PBE0-D3(BJ) gives gaseous [Mg(nPr)2]2 a shortest Mg-C distance, centre to ligand of 2.101 angstrom, a maximum Mg-C distance between the central atom and its ligands of 2.270 angstrom, a q(Mg) of the central atom, IAO of 1.43 e, a q_Bader(Mg), central atom of 1.62 e and a separation of the two central atoms of 2.684 angstrom.
PBE0-D3(BJ) gives gaseous MgCpPh a shortest Mg-C distance, centre to ligand of 2.076 angstrom, a maximum Mg-C distance between the central atom and its ligands of 2.317 angstrom, a q(Mg) of the central atom, IAO of 1.57 e and a q_Bader(Mg), central atom of 1.63 e.
PBE0-D3(BJ) predicts that gaseous [Mg(CF3)2]2 (remark: a species has a lower, rearranged form) has a shortest Mg-C distance, centre to ligand of 2.133 angstrom, a maximum Mg-C distance between the central atom and its ligands of 2.666 angstrom, a q(Mg) of the central atom, IAO of 1.49 e, a q_Bader(Mg), central atom of 1.69 e and a separation of the two central atoms of 3.753 angstrom.